gaseous SbH2(tBu), name: (tert-butyl)dihydridoantimony / binary-encounter-Bethe (BEB) theory on Hartree-Fock orbitals with an ωB97M-V threshold (remark: not checked against measurements) / electron collisional ionisation rate coefficient in a Maxwellian plasma with kT_e = 2 eV: 5.9e-16 m³/s / electron collisional ionisation rate coefficient in a Maxwellian plasma with kT_e = 3 eV: 4.1e-15 m³/s / electron collisional ionisation rate coefficient in a Maxwellian plasma with kT_e = 5 eV: 2.4e-14 m³/s / electron collisional ionisation rate coefficient in a Maxwellian plasma with kT_e = 10 eV: 1.2e-13 m³/s
gaseous B(OH)3, name: trihydroxyborane / binary-encounter-Bethe (BEB) theory on Hartree-Fock orbitals with an ωB97M-V threshold (remark: not checked against measurements) / electron collisional ionisation rate coefficient in a Maxwellian plasma with kT_e = 2 eV: 4.6e-17 m³/s / electron collisional ionisation rate coefficient in a Maxwellian plasma with kT_e = 3 eV: 5.5e-16 m³/s / electron collisional ionisation rate coefficient in a Maxwellian plasma with kT_e = 5 eV: 5e-15 m³/s / electron collisional ionisation rate coefficient in a Maxwellian plasma with kT_e = 10 eV: 3.4e-14 m³/s
gaseous SiMe3(NH2), name: aminotrimethylsilane / binary-encounter-Bethe (BEB) theory on Hartree-Fock orbitals with an ωB97M-V threshold (remark: not checked against measurements) / electron collisional ionisation rate coefficient in a Maxwellian plasma with kT_e = 2 eV: 2.9e-16 m³/s / electron collisional ionisation rate coefficient in a Maxwellian plasma with kT_e = 3 eV: 2.5e-15 m³/s / electron collisional ionisation rate coefficient in a Maxwellian plasma with kT_e = 5 eV: 1.7e-14 m³/s / electron collisional ionisation rate coefficient in a Maxwellian plasma with kT_e = 10 eV: 9.6e-14 m³/s
gaseous Hf(NEtMe)4, name: tetrakis(ethylmethylamido)hafnium (TEMAH) / binary-encounter-Bethe (BEB) theory on Hartree-Fock orbitals with an ωB97M-V threshold (remark: not checked against measurements; Hartree-Fock's electronic state may differ from DFT's) / electron collisional ionisation rate coefficient in a Maxwellian plasma with kT_e = 2 eV: 1.8e-15 m³/s / electron collisional ionisation rate coefficient in a Maxwellian plasma with kT_e = 3 eV: 1.1e-14 m³/s / electron collisional ionisation rate coefficient in a Maxwellian plasma with kT_e = 5 eV: 6.2e-14 m³/s / electron collisional ionisation rate coefficient in a Maxwellian plasma with kT_e = 10 eV: 3.1e-13 m³/s
gaseous LaCl3(OH2), name: aquatrichlorolanthanum / binary-encounter-Bethe (BEB) theory on Hartree-Fock orbitals with an ωB97M-V threshold (remark: not checked against measurements; Hartree-Fock's electronic state may differ from DFT's) / electron collisional ionisation rate coefficient in a Maxwellian plasma with kT_e = 2 eV: 3.6e-16 m³/s / electron collisional ionisation rate coefficient in a Maxwellian plasma with kT_e = 3 eV: 3.4e-15 m³/s / electron collisional ionisation rate coefficient in a Maxwellian plasma with kT_e = 5 eV: 2.3e-14 m³/s / electron collisional ionisation rate coefficient in a Maxwellian plasma with kT_e = 10 eV: 1.2e-13 m³/s
gaseous AlCl3(thf), name: trichloro(tetrahydrofuran)aluminium / binary-encounter-Bethe (BEB) theory on Hartree-Fock orbitals with an ωB97M-V threshold (remark: not checked against measurements) / electron collisional ionisation rate coefficient in a Maxwellian plasma with kT_e = 2 eV: 3.1e-16 m³/s / electron collisional ionisation rate coefficient in a Maxwellian plasma with kT_e = 3 eV: 3.2e-15 m³/s / electron collisional ionisation rate coefficient in a Maxwellian plasma with kT_e = 5 eV: 2.4e-14 m³/s / electron collisional ionisation rate coefficient in a Maxwellian plasma with kT_e = 10 eV: 1.4e-13 m³/s
gaseous SnBrI2, name: bromodiiodotin / binary-encounter-Bethe (BEB) theory on Hartree-Fock orbitals with an ωB97M-V threshold (remark: not checked against measurements) / electron collisional ionisation rate coefficient in a Maxwellian plasma with kT_e = 2 eV: 8.3e-16 m³/s / electron collisional ionisation rate coefficient in a Maxwellian plasma with kT_e = 3 eV: 6.2e-15 m³/s / electron collisional ionisation rate coefficient in a Maxwellian plasma with kT_e = 5 eV: 3.6e-14 m³/s / electron collisional ionisation rate coefficient in a Maxwellian plasma with kT_e = 10 eV: 1.6e-13 m³/s
gaseous BH3(PH3), name: trihydrido(phosphine)boron / binary-encounter-Bethe (BEB) theory on Hartree-Fock orbitals with an ωB97M-V threshold (remark: not checked against measurements) / electron collisional ionisation rate coefficient in a Maxwellian plasma with kT_e = 2 eV: 2.1e-16 m³/s / electron collisional ionisation rate coefficient in a Maxwellian plasma with kT_e = 3 eV: 1.9e-15 m³/s / electron collisional ionisation rate coefficient in a Maxwellian plasma with kT_e = 5 eV: 1.2e-14 m³/s / electron collisional ionisation rate coefficient in a Maxwellian plasma with kT_e = 10 eV: 6.3e-14 m³/s
gaseous NbCl5(AsH3), name: (arsine)pentachloroniobium / binary-encounter-Bethe (BEB) theory on Hartree-Fock orbitals with an ωB97M-V threshold (remark: not checked against measurements; Hartree-Fock's electronic state may differ from DFT's) / electron collisional ionisation rate coefficient in a Maxwellian plasma with kT_e = 2 eV: 3.5e-16 m³/s / electron collisional ionisation rate coefficient in a Maxwellian plasma with kT_e = 3 eV: 3.6e-15 m³/s / electron collisional ionisation rate coefficient in a Maxwellian plasma with kT_e = 5 eV: 2.8e-14 m³/s / electron collisional ionisation rate coefficient in a Maxwellian plasma with kT_e = 10 eV: 1.6e-13 m³/s
gaseous CCl3I, name: trichloroiodomethane / binary-encounter-Bethe (BEB) theory on Hartree-Fock orbitals with an ωB97M-V threshold (remark: not checked against measurements) / electron collisional ionisation rate coefficient in a Maxwellian plasma with kT_e = 2 eV: 4.9e-16 m³/s / electron collisional ionisation rate coefficient in a Maxwellian plasma with kT_e = 3 eV: 3.9e-15 m³/s / electron collisional ionisation rate coefficient in a Maxwellian plasma with kT_e = 5 eV: 2.4e-14 m³/s / electron collisional ionisation rate coefficient in a Maxwellian plasma with kT_e = 10 eV: 1.2e-13 m³/s
gaseous In(Me-amd), name: (N,N'-dimethylacetamidinato)indium / binary-encounter-Bethe (BEB) theory on Hartree-Fock orbitals with an ωB97M-V threshold (remark: not checked against measurements) / electron collisional ionisation rate coefficient in a Maxwellian plasma with kT_e = 2 eV: 1.2e-15 m³/s / electron collisional ionisation rate coefficient in a Maxwellian plasma with kT_e = 3 eV: 6.5e-15 m³/s / electron collisional ionisation rate coefficient in a Maxwellian plasma with kT_e = 5 eV: 3.1e-14 m³/s / electron collisional ionisation rate coefficient in a Maxwellian plasma with kT_e = 10 eV: 1.4e-13 m³/s
gaseous Cu(OH)(dmap), name: (1-dimethylamino-2-propoxo)(hydroxo)copper / binary-encounter-Bethe (BEB) theory on Hartree-Fock orbitals with an ωB97M-V threshold (remark: not checked against measurements; Hartree-Fock's electronic state may differ from DFT's) / electron collisional ionisation rate coefficient in a Maxwellian plasma with kT_e = 2 eV: 3.7e-16 m³/s / electron collisional ionisation rate coefficient in a Maxwellian plasma with kT_e = 3 eV: 2.9e-15 m³/s / electron collisional ionisation rate coefficient in a Maxwellian plasma with kT_e = 5 eV: 2e-14 m³/s / electron collisional ionisation rate coefficient in a Maxwellian plasma with kT_e = 10 eV: 1.2e-13 m³/s
gaseous WSF, name: fluorosulfidotungsten / binary-encounter-Bethe (BEB) theory on Hartree-Fock orbitals with an ωB97M-V threshold (remark: not checked against measurements; Hartree-Fock's electronic state may differ from DFT's) / electron collisional ionisation rate coefficient in a Maxwellian plasma with kT_e = 2 eV: 3.1e-16 m³/s / electron collisional ionisation rate coefficient in a Maxwellian plasma with kT_e = 3 eV: 2.4e-15 m³/s / electron collisional ionisation rate coefficient in a Maxwellian plasma with kT_e = 5 eV: 1.5e-14 m³/s / electron collisional ionisation rate coefficient in a Maxwellian plasma with kT_e = 10 eV: 7e-14 m³/s
gaseous MoO2Cl2(NHMe2), name: dichloro(dimethylamine)dioxomolybdenum / binary-encounter-Bethe (BEB) theory on Hartree-Fock orbitals with an ωB97M-V threshold (remark: not checked against measurements; Hartree-Fock's electronic state may differ from DFT's) / electron collisional ionisation rate coefficient in a Maxwellian plasma with kT_e = 2 eV: 2.2e-16 m³/s / electron collisional ionisation rate coefficient in a Maxwellian plasma with kT_e = 3 eV: 2.3e-15 m³/s / electron collisional ionisation rate coefficient in a Maxwellian plasma with kT_e = 5 eV: 1.9e-14 m³/s / electron collisional ionisation rate coefficient in a Maxwellian plasma with kT_e = 10 eV: 1.1e-13 m³/s
gaseous YBr3, name: yttrium tribromide / binary-encounter-Bethe (BEB) theory on Hartree-Fock orbitals with an ωB97M-V threshold (remark: not checked against measurements; Hartree-Fock's electronic state may differ from DFT's) / electron collisional ionisation rate coefficient in a Maxwellian plasma with kT_e = 2 eV: 4.3e-16 m³/s / electron collisional ionisation rate coefficient in a Maxwellian plasma with kT_e = 3 eV: 3.9e-15 m³/s / electron collisional ionisation rate coefficient in a Maxwellian plasma with kT_e = 5 eV: 2.6e-14 m³/s / electron collisional ionisation rate coefficient in a Maxwellian plasma with kT_e = 10 eV: 1.3e-13 m³/s
gaseous Cu(CO)3, name: tricarbonylcopper / binary-encounter-Bethe (BEB) theory on Hartree-Fock orbitals with an ωB97M-V threshold (remark: not checked against measurements; Hartree-Fock's electronic state may differ from DFT's) / electron collisional ionisation rate coefficient in a Maxwellian plasma with kT_e = 2 eV: 1e-15 m³/s / electron collisional ionisation rate coefficient in a Maxwellian plasma with kT_e = 3 eV: 3.9e-15 m³/s / electron collisional ionisation rate coefficient in a Maxwellian plasma with kT_e = 5 eV: 1.5e-14 m³/s / electron collisional ionisation rate coefficient in a Maxwellian plasma with kT_e = 10 eV: 6.3e-14 m³/s
gaseous IrS3, name: iridium trisulfide / binary-encounter-Bethe (BEB) theory on Hartree-Fock orbitals with an ωB97M-V threshold (remark: not checked against measurements; its ionization threshold is unsure; Hartree-Fock's electronic state may differ from DFT's; spin-contaminated) / electron collisional ionisation rate coefficient in a Maxwellian plasma with kT_e = 2 eV: 4.9e-16 m³/s / electron collisional ionisation rate coefficient in a Maxwellian plasma with kT_e = 3 eV: 3.8e-15 m³/s / electron collisional ionisation rate coefficient in a Maxwellian plasma with kT_e = 5 eV: 2.4e-14 m³/s / electron collisional ionisation rate coefficient in a Maxwellian plasma with kT_e = 10 eV: 1.1e-13 m³/s
gaseous IrO2Br, name: bromodioxoiridium / binary-encounter-Bethe (BEB) theory on Hartree-Fock orbitals with an ωB97M-V threshold (remark: not checked against measurements; Hartree-Fock's electronic state may differ from DFT's) / electron collisional ionisation rate coefficient in a Maxwellian plasma with kT_e = 2 eV: 1.5e-16 m³/s / electron collisional ionisation rate coefficient in a Maxwellian plasma with kT_e = 3 eV: 1.4e-15 m³/s / electron collisional ionisation rate coefficient in a Maxwellian plasma with kT_e = 5 eV: 1.1e-14 m³/s / electron collisional ionisation rate coefficient in a Maxwellian plasma with kT_e = 10 eV: 6.1e-14 m³/s
gaseous TaCl4(dmae), name: tetrachloro(2-dimethylaminoethoxo)tantalum / binary-encounter-Bethe (BEB) theory on Hartree-Fock orbitals with an ωB97M-V threshold (remark: not checked against measurements; Hartree-Fock's electronic state may differ from DFT's) / electron collisional ionisation rate coefficient in a Maxwellian plasma with kT_e = 2 eV: 3.8e-16 m³/s / electron collisional ionisation rate coefficient in a Maxwellian plasma with kT_e = 3 eV: 3.9e-15 m³/s / electron collisional ionisation rate coefficient in a Maxwellian plasma with kT_e = 5 eV: 3.1e-14 m³/s / electron collisional ionisation rate coefficient in a Maxwellian plasma with kT_e = 10 eV: 1.8e-13 m³/s
gaseous HfClBr2, name: dibromochlorohafnium / binary-encounter-Bethe (BEB) theory on Hartree-Fock orbitals with an ωB97M-V threshold (remark: not checked against measurements; Hartree-Fock's electronic state may differ from DFT's) / electron collisional ionisation rate coefficient in a Maxwellian plasma with kT_e = 2 eV: 5e-16 m³/s / electron collisional ionisation rate coefficient in a Maxwellian plasma with kT_e = 3 eV: 3.8e-15 m³/s / electron collisional ionisation rate coefficient in a Maxwellian plasma with kT_e = 5 eV: 2.3e-14 m³/s / electron collisional ionisation rate coefficient in a Maxwellian plasma with kT_e = 10 eV: 1.1e-13 m³/s
gaseous NF, name: nitrogen monofluoride / binary-encounter-Bethe (BEB) theory on Hartree-Fock orbitals with an ωB97M-V threshold (remark: not checked against measurements) / electron collisional ionisation rate coefficient in a Maxwellian plasma with kT_e = 2 eV: 1.3e-17 m³/s / electron collisional ionisation rate coefficient in a Maxwellian plasma with kT_e = 3 eV: 1.6e-16 m³/s / electron collisional ionisation rate coefficient in a Maxwellian plasma with kT_e = 5 eV: 1.5e-15 m³/s / electron collisional ionisation rate coefficient in a Maxwellian plasma with kT_e = 10 eV: 1.1e-14 m³/s
gaseous MoH(CO)2, name: dicarbonylhydridomolybdenum / binary-encounter-Bethe (BEB) theory on Hartree-Fock orbitals with an ωB97M-V threshold (remark: not checked against measurements; Hartree-Fock's electronic state may differ from DFT's) / electron collisional ionisation rate coefficient in a Maxwellian plasma with kT_e = 2 eV: 6.2e-16 m³/s / electron collisional ionisation rate coefficient in a Maxwellian plasma with kT_e = 3 eV: 3.7e-15 m³/s / electron collisional ionisation rate coefficient in a Maxwellian plasma with kT_e = 5 eV: 1.9e-14 m³/s / electron collisional ionisation rate coefficient in a Maxwellian plasma with kT_e = 10 eV: 8.6e-14 m³/s
gaseous CFBr, name: bromofluoromethylene / binary-encounter-Bethe (BEB) theory on Hartree-Fock orbitals with an ωB97M-V threshold (remark: not checked against measurements) / electron collisional ionisation rate coefficient in a Maxwellian plasma with kT_e = 2 eV: 1.4e-16 m³/s / electron collisional ionisation rate coefficient in a Maxwellian plasma with kT_e = 3 eV: 1.2e-15 m³/s / electron collisional ionisation rate coefficient in a Maxwellian plasma with kT_e = 5 eV: 8.2e-15 m³/s / electron collisional ionisation rate coefficient in a Maxwellian plasma with kT_e = 10 eV: 4.3e-14 m³/s
gaseous SnFBr3, name: tribromofluorotin / binary-encounter-Bethe (BEB) theory on Hartree-Fock orbitals with an ωB97M-V threshold (remark: not checked against measurements) / electron collisional ionisation rate coefficient in a Maxwellian plasma with kT_e = 2 eV: 2.5e-16 m³/s / electron collisional ionisation rate coefficient in a Maxwellian plasma with kT_e = 3 eV: 2.6e-15 m³/s / electron collisional ionisation rate coefficient in a Maxwellian plasma with kT_e = 5 eV: 1.9e-14 m³/s / electron collisional ionisation rate coefficient in a Maxwellian plasma with kT_e = 10 eV: 1e-13 m³/s
gaseous Si(NC4H8), name: (pyrrolidino)silicon / binary-encounter-Bethe (BEB) theory on Hartree-Fock orbitals with an ωB97M-V threshold (remark: not checked against measurements) / electron collisional ionisation rate coefficient in a Maxwellian plasma with kT_e = 2 eV: 1.6e-15 m³/s / electron collisional ionisation rate coefficient in a Maxwellian plasma with kT_e = 3 eV: 7.1e-15 m³/s / electron collisional ionisation rate coefficient in a Maxwellian plasma with kT_e = 5 eV: 3.1e-14 m³/s / electron collisional ionisation rate coefficient in a Maxwellian plasma with kT_e = 10 eV: 1.3e-13 m³/s
gaseous SiCl2, name: silicon dichloride / binary-encounter-Bethe (BEB) theory on Hartree-Fock orbitals with an ωB97M-V threshold (remark: not checked against measurements) / electron collisional ionisation rate coefficient in a Maxwellian plasma with kT_e = 2 eV: 2.2e-16 m³/s / electron collisional ionisation rate coefficient in a Maxwellian plasma with kT_e = 3 eV: 2e-15 m³/s / electron collisional ionisation rate coefficient in a Maxwellian plasma with kT_e = 5 eV: 1.3e-14 m³/s / electron collisional ionisation rate coefficient in a Maxwellian plasma with kT_e = 10 eV: 6.9e-14 m³/s
gaseous SbFCl, name: chlorofluoroantimony / binary-encounter-Bethe (BEB) theory on Hartree-Fock orbitals with an ωB97M-V threshold (remark: not checked against measurements) / electron collisional ionisation rate coefficient in a Maxwellian plasma with kT_e = 2 eV: 2.8e-16 m³/s / electron collisional ionisation rate coefficient in a Maxwellian plasma with kT_e = 3 eV: 2e-15 m³/s / electron collisional ionisation rate coefficient in a Maxwellian plasma with kT_e = 5 eV: 1.2e-14 m³/s / electron collisional ionisation rate coefficient in a Maxwellian plasma with kT_e = 10 eV: 5.7e-14 m³/s
gaseous GeMe2F2, name: difluorodimethylgermane / binary-encounter-Bethe (BEB) theory on Hartree-Fock orbitals with an ωB97M-V threshold (remark: not checked against measurements) / electron collisional ionisation rate coefficient in a Maxwellian plasma with kT_e = 2 eV: 7e-17 m³/s / electron collisional ionisation rate coefficient in a Maxwellian plasma with kT_e = 3 eV: 8.2e-16 m³/s / electron collisional ionisation rate coefficient in a Maxwellian plasma with kT_e = 5 eV: 7.4e-15 m³/s / electron collisional ionisation rate coefficient in a Maxwellian plasma with kT_e = 10 eV: 5.1e-14 m³/s
gaseous Mo(allyl)(CO), name: (allyl)(carbonyl)molybdenum / binary-encounter-Bethe (BEB) theory on Hartree-Fock orbitals with an ωB97M-V threshold (remark: not checked against measurements; Hartree-Fock's electronic state may differ from DFT's; a ground state's spin is unsure) / electron collisional ionisation rate coefficient in a Maxwellian plasma with kT_e = 2 eV: 1.2e-15 m³/s / electron collisional ionisation rate coefficient in a Maxwellian plasma with kT_e = 3 eV: 6.2e-15 m³/s / electron collisional ionisation rate coefficient in a Maxwellian plasma with kT_e = 5 eV: 3e-14 m³/s / electron collisional ionisation rate coefficient in a Maxwellian plasma with kT_e = 10 eV: 1.3e-13 m³/s
gaseous TiCp, name: (cyclopentadienyl)titanium / binary-encounter-Bethe (BEB) theory on Hartree-Fock orbitals with an ωB97M-V threshold (remark: not checked against measurements; Hartree-Fock's electronic state may differ from DFT's; a ground state's spin is unsure) / electron collisional ionisation rate coefficient in a Maxwellian plasma with kT_e = 2 eV: 3.2e-15 m³/s / electron collisional ionisation rate coefficient in a Maxwellian plasma with kT_e = 3 eV: 1.2e-14 m³/s / electron collisional ionisation rate coefficient in a Maxwellian plasma with kT_e = 5 eV: 4.2e-14 m³/s / electron collisional ionisation rate coefficient in a Maxwellian plasma with kT_e = 10 eV: 1.4e-13 m³/s
gaseous SbCl2(NMe2), name: dichloro(dimethylamido)antimony / binary-encounter-Bethe (BEB) theory on Hartree-Fock orbitals with an ωB97M-V threshold (remark: not checked against measurements) / electron collisional ionisation rate coefficient in a Maxwellian plasma with kT_e = 2 eV: 4.6e-16 m³/s / electron collisional ionisation rate coefficient in a Maxwellian plasma with kT_e = 3 eV: 3.7e-15 m³/s / electron collisional ionisation rate coefficient in a Maxwellian plasma with kT_e = 5 eV: 2.4e-14 m³/s / electron collisional ionisation rate coefficient in a Maxwellian plasma with kT_e = 10 eV: 1.2e-13 m³/s
gaseous CoF(CO), name: carbonylfluorocobalt / binary-encounter-Bethe (BEB) theory on Hartree-Fock orbitals with an ωB97M-V threshold (remark: not checked against measurements; Hartree-Fock's electronic state may differ from DFT's) / electron collisional ionisation rate coefficient in a Maxwellian plasma with kT_e = 2 eV: 8e-17 m³/s / electron collisional ionisation rate coefficient in a Maxwellian plasma with kT_e = 3 eV: 6.4e-16 m³/s / electron collisional ionisation rate coefficient in a Maxwellian plasma with kT_e = 5 eV: 4.7e-15 m³/s / electron collisional ionisation rate coefficient in a Maxwellian plasma with kT_e = 10 eV: 3e-14 m³/s